First-principles data

At the HSE12 level, the (110) surface of SrPSe3 in P21/c (9.2 Å film) shows an ionization energy of 5.0 eV.
At the HSE level, Ni6BSi2 in P31m shows a density of electronic states g(E) within roughly 0.4 eV on either side of the Fermi level of 0.295 states/eV per atom.
At the r2SCAN+D3(BJ) level, a free-standing 2D crystal of Ta2S in P4/nmm (number of layers: 2) shows a density of electronic states g(E) within roughly 0.2 eV on either side of the Fermi level of 0.550 states/eV per atom.
According to GGA-PBEsol, a Pd atom occupying a Co lattice site in hexagonal CoMnGe in P6_3/mmc (1 in every 12 substituted) has a substitution energy of 0.2 eV.
At the HSE level, neutral B at an interstitial site in ZnPd14Sc in P4/mmm (simulation box of 32 atoms) shows a density of electronic states g(E) within roughly 0.4 eV on either side of the Fermi level of 0.634 states/eV per atom.
According to vdW-DF-cx, ZrCuCsSe3 in Cmcm has a theoretical largest energy gap near the Fermi level of 0.291 eV and a theoretical energy gap between occupied and unoccupied states of 0.291 eV.
At the HSE level, VZnO3 (001) in P-1 (t_film = 10.0 Å) shows a ⟨dNN⟩ of 1.803 Å, a vertical distance between the film's topmost and bottommost nuclei of 8.727 Å and a shortest nearest-neighbor distance of 1.656 Å.
According to HSE, TiCr2O4 in C2/c has a theoretical largest energy gap near the Fermi level of 2.938 eV, a theoretical energy gap between occupied and unoccupied states of 2.938 eV and a max. atomic spin moment ms of 3.169 Bohr magnetons.
At the r²SCAN level, BiIrS (100) in Pca2_1 (t_film = 9.2 Å) shows a ⟨dNN⟩ of 2.429 Å, a vertical distance between the film's topmost and bottommost nuclei of 7.930 Å and a shortest nearest-neighbor distance of 2.267 Å.
At the r²SCAN level, neutral Ga on the Ti site in GaMo2TiC2 in P6_3/mmc (simulation box of 48 atoms) shows an average displacement of first-nearest-neighbor atoms away from the defect site of 0.007 Å and a maximum change in position of a host atom of 0.036 Å.
At the r2SCAN+rVV10 level, Sr substituting for Na in NaLi2CrO4 in I-42m (1 in 4) shows a total magnetization of the cell of 5 Bohr magnetons and a max. atomic spin moment ms of 1.061 Bohr magnetons.
At the LDA level, Nb2VS6 in Cm shows a magnetic moment per atom of 0.0 Bohr magnetons per atom.